DFT results

compound, system, theory, remark, result
gaseous GeH3(NMe2), name: (dimethylamino)germane, ωB97X-D3(BJ), -, largest H-Ge-N angle 112 degrees
the reaction MoNF5* → MoNF4* + F* on Mo/N-terminated β-Mo2N(001), -, harmonic transition-state theory on optB88-vdW//rev-vdW-DF2, the same calculation in rev-vdW-DF2 missed its lab check on barriers, "log10 of the forward rate constant in s⁻¹ (200 °C) 7.4; log10 of the forward rate constant in s⁻¹ (300 °C) 8.4; log10 of the forward rate constant in s⁻¹ (400 °C) 9.1; log10 of the backward rate constant in s⁻¹ (300 °C, per site at unit coverages) -3.9"
gas-phase reaction SiH3(NEt2) + NH3 → SiH2(NH2)(NEt2) + H2, -, transition-state theory on PBE0-D3(BJ), not checked against measurements; the barrier from the reactants' complex may be much higher, log10 of the rate per molecule in s⁻¹ under 100 Pa of the co-reactant (200 °C) -12.8; log10 of the rate per molecule in s⁻¹ under 100 Pa of the co-reactant (300 °C) -10.2; log10 of the rate per molecule in s⁻¹ under 100 Pa of the co-reactant (400 °C) -8.4
the reaction MoF* → Mo* + F* on Mo(110) precovered with 10.7 F per nm², 1.12 nm² cell, optB88-vdW//rev-vdW-DF2, "the same calculation in rev-vdW-DF2 missed its lab check on clean surfaces' barriers; the layer has a lower arrangement that the search missed; the saddle has no imaginary mode on a rigid slab; the layer rearranges into a higher form than its reference, and a lower one may exist", "energy of the transition state less that on the clean surface, both relative to the gas 0.61 eV"
gas-phase dissociative ionization e⁻ + MeCp → C5H4 (SMILES [C]1C=CC=C1) + CH3⁺ + 2 e⁻, parent molecule: methylcyclopentadienyl radical, PBE0-D3(BJ)//ωB97X-D3(BJ), not checked against measurements, thermochemical threshold energy at 0 K 14.45 eV
Ru(0001) with 1 ML of H in fcc sites, surface Ru atom (bonded to 3 H and 9 Ru; level with the surface's top heavy atom; one of 16 alike), r2SCAN+rVV10, -, bond length Ru-H 1.87 Å; shortest bond length Ru-Ru 2.62 Å; longest bond length Ru-Ru 2.70 Å
"fluorinated β-Ga2O3(010), with 2.9 terminal F and 8.7 bridging F per nm²", "etch step HBr(g) → Br (on 1 Ga) + H (on 1 O) (HBr splitting its H-Br bond, starting over Ga and O), A_cell = 1.37 nm²", rev-vdW-DF2//r2SCAN+rVV10, "not checked against measurements; the surface is metastable, as it has a lower form", activation barrier (from the adsorbed state) 0.47 eV; transition-state energy (relative to the separated reactants) -0.18 eV; reverse barrier 0.48 eV
amorphous Al₂O₃ surface bearing 7.2 OH groups per nm², "reaction MoCl5 → MoCl4* + Cl* at a full inhibitor layer of hexafluoroacetylacetone (enol) (bound by Hhfac + OH* → C5HO2F6* + H2O; 2.7 per nm²), less one molecule per cell,, in-plane cell area 1.11 nm²", HSE06-D3(BJ)//r2SCAN+rVV10, not checked against measurements; in the adsorbed product the ligand only bridges to the surface; one patch of a glass that a learned potential made; the slab has a lower form, reaction energy (from the separated reactants to the adsorbed products) -0.48 eV
fluorosilicate glass (SiOF) with 7% F (modelled as Si36F8O68), one Xe atom, transition-state theory on PBE0-D3(BJ) on r2SCAN+rVV10 geometries, not checked against measurements; the glass is a bond-switching model; uncertain by an order of magnitude or more; a real film may be far more permeable, "log10 of the permeability in mol/(m s Pa) (dilute gas, 25 °C, median over 5 cells) -39.6; log10 of the permeability in mol/(m s Pa) (dilute gas, 200 °C, median over 5 cells) -30.3; log10 of the permeability in mol/(m s Pa) (dilute gas, 400 °C, median over 5 cells) -25.5; log10 of the permeability in mol/(m s Pa) (dilute gas, 900 °C, median over 5 cells) -20.7"
a free-standing (001) film of 6 cation layers cut from polar orthorhombic (Pca21) HfO2, "polar axis c, 1×2 cell, with 1 × (OH⁻ added on the positive face and H⁺ added on the negative face) per 52 Å² cell", r2SCAN+rVV10, not checked against measurements, spacing between cation layers 1 and 2 (counted from the polarization's positive face) 2.475 Å; spacing between cation layers 2 and 3 (counted from the polarization's positive face) 2.566 Å; spacing between cation layers 3 and 4 (counted from the polarization's positive face) 2.531 Å; spacing between cation layers 4 and 5 (counted from the polarization's positive face) 2.595 Å; spacing between cation layers 5 and 6 (counted from the polarization's positive face) 2.532 Å
CHCHCHC* → CHCHC* + CH* on Al-terminated θ-CuAl₂(001), -, RPBE//rev-vdW-DF2, -, activation barrier from the adsorbed reactant 1.22 eV
"slab of Si₀.₅Ge₀.₅(100) with OH and H bonded to the Si and Ge atoms of each dimer, respectively, on alternating sides of the row", "etch step (*Ge)(*GeH)(*Si)Si(OH) + HBr(g) → (*Ge)(*GeH)SiBr(OH) + *SiH (HBr breaking the Si-Si back bond), attack on the 2.36 Å bond of Si, initial distances to O, Si, Ge and Ge of 1.66, 2.36, 2.40 and 2.47 Å respectively, 1.22 nm² slab cell", r2SCAN+rVV10, "its k-points omit Γ, so the gap may be too wide; one random arrangement of the alloy", "highest occupied level of the slab (before the step, relative to vacuum) -4.73 eV; lowest unoccupied level of the slab (before the step, relative to vacuum) -3.24 eV"